| Formula | Symmetry | Functional | Remark | Result |
|---|---|---|---|---|
| zinc sulfide (110) covered by niobium disilicide | - | r2SCAN with HSE06 band edges | this method failed a lab check: a barrier's change between two contacts on one III–V crystal; this method failed a lab check: a barrier's change between two nitrides or other such compounds on Si or Ge | electron barrier 1.29 eV; hole barrier 2.07 eV |
| neodymium monoselenide (100)/aluminum antimonide (110) interface | - | r2SCAN+rVV10 with HSE06 band edges | this method failed a lab check: a barrier's change between two metals on one substrate; 4f levels left out | electron barrier 1.15 eV; hole barrier 0.402 eV |
| calcium fluoride (111) on a magnesium germanium phosphide (110) substrate | - | r2SCAN+rVV10 | - | work of separation 0.424 J/m²; shortest distance across 1.93 Å; interface dipole -0.994 eV |
| cubic cesium lead bromide (100)/gallium arsenide (100) heterostructure, fit 2 | - | r2SCAN+rVV10 with HSE06 band edges | - | valence offset (film less substrate) -0.345 eV; conduction offset (film less substrate) -0.629 eV |
| Fm-3m HfN(100) on P63mc GaN(10-10) | - | r2SCAN+rVV10 | this method failed a lab check: work of separation | work of separation 2.57 J/m² |
| Ta4CuNa3O12 | P4_2/nmc | DFT-HSE06 | - | calculated band gap 1.25 eV |
| I4/mmm In(110) on F-43m BeS(110) | - | r2SCAN+rVV10 with HSE06 band edges | this method failed a lab check: a barrier's change between two metals on one substrate | electron barrier 1.60 eV; hole barrier 2.48 eV |
| ilmenite-type PbCaO3 | - | DFT-r2SCAN | - | magnetic moment 0.00 μB/atom |
| ZnPS3/bismuth tellurochloride vdW heterojunction | - | HSE06 with r2SCAN's spin-orbit shift | - | calculated lower sheet's gap 1.54 eV; calculated upper sheet's gap 3.43 eV |
| aluminum nitride (0001)A/scandium oxysulfide (0001) heterostructure | - | r2SCAN+rVV10 with HSE06 band edges | - | valence offset (film less substrate) -1.50 eV; conduction offset (film less substrate) 0.904 eV |
| Pm-3m TmIn3(100) on Fm-3m CaO(100) | - | r2SCAN+rVV10 with HSE06 band edges | this method failed a lab check: a barrier's change between two metals on one substrate; 4f levels left out | electron barrier 1.33 eV; hole barrier 3.99 eV |
| tetragonal molybdenum dioxide (100) on a rhombohedral alumina(0001) substrate | - | r2SCAN+rVV10 | - | shortest distance across 1.87 Å; interface dipole 0.181 eV |
| Tl3Sr2YO8 | Pmc21 | DFT-HSE06 | - | calculated band gap 1.91 eV |
| InGaN (18.75% In)/AlGaN (87.5% Al) (substrate: Al0.1875Ga0.8125N(10−10)) | - | HSE06 + spin-orbit coupling | - | electron barrier from the first layer into the second 1.46 eV; calculated first layer's gap 2.55 eV; calculated second layer's gap 4.88 eV |
| magnesium bromide (0001) on a samarium oxysulfide (0001) substrate | - | r2SCAN+rVV10 | - | work of separation 0.344 J/m²; shortest distance across 3.30 Å; interface dipole -0.632 eV |
| ordered Hf0.5Ti0.5FeSb | P-4m2 | DFT-r2SCAN | the magnetic order is undecided | magnetic moment 0.00 μB/atom |
| dysprosium(10-10) on a niobium phosphide (103) substrate | - | r2SCAN+rVV10 | - | work of separation 3.20 J/m²; shortest distance across 2.69 Å; contact potential -1.51 eV |
| 1L-WS2 in contact with niobium diselenide | - | r2SCAN+rVV10 with HSE06 band edges | this method failed a lab check: a barrier's change between two contacts, against spectra | electron barrier 1.73 eV; hole barrier 0.336 eV |
| titanium diantimonide (101) on a monoclinic zirconia(110) substrate, fit 2 | - | r2SCAN+rVV10 | this method failed a lab check: work of separation | work of separation 1.03 J/m² |
| AlRe2Ta | Fm-3m | DFT-r2SCAN | - | volume 15.2 Å³/atom |
| P6/mmm BaAg5(10-10) on P63mc AlN(10-10), fit 2 | - | r2SCAN+rVV10 | this method failed a lab check: work of separation | work of separation 1.39 J/m² |
| CsSc4Zr8N15 | C2/m | DFT-r2SCAN | - | volume 15.2 Å³/atom |
| Ti6Al26O43 | R-3 | DFT-r2SCAN | - | magnetic moment 0.00 μB/atom |
| yttrium fluoride (010) on a cubic carbon(110) substrate | - | r2SCAN+rVV10 | - | shortest distance across 2.68 Å |
| AuW electrode on a-ZrO2 | - | DFT-r2SCAN | a learned potential made the glass | work function of the parted electrode 4.54 eV; unrelaxed work of separation 1.25 J/m² |
| hexagonal niobium nitride (10-10) on a lithium sulfide (111) substrate | - | r2SCAN+rVV10 | - | shortest distance across 2.22 Å; interface dipole 0.960 eV |
| R-3m NaInSe2(10-14) on R-3m NaHoS2(10-14) | - | r2SCAN+rVV10 | - | work of separation 0.948 J/m²; shortest distance across 2.74 Å; interface dipole 0.536 eV |
| platinum(001) bonded to lithium oxide (111) | - | r2SCAN+rVV10 | - | spacing 1.95 Å |
| InAlP2(110) covered by Yb3Si5 | - | r2SCAN with HSE06 band edges | this method failed a lab check: a barrier's change between two contacts on one III–V crystal; this method failed a lab check: a barrier's change between two nitrides or other such compounds on Si or Ge | electron barrier 0.981 eV; hole barrier 1.25 eV |
| vanadium(110) bonded to barium oxide (001) | - | r2SCAN+rVV10 | - | spacing 2.16 Å |
| P63/mmc Hf(10-10) on Pmc21 AlGaN2(010) [wurtzite (10-10)] | - | r2SCAN+rVV10 | this method failed a lab check: work of separation | work of separation 4.30 J/m² |
| In0.8125Ga0.1875As0.6875P0.3125/In0.25Al0.6875Ga0.0625As0.9375P0.0625 (substrate: InP(001)) | - | HSE06 + spin-orbit coupling | - | electron barrier from the first layer into the second 0.763 eV; hole barrier from the first layer into the second 0.225 eV; calculated first layer's gap 0.728 eV; calculated second layer's gap 1.72 eV |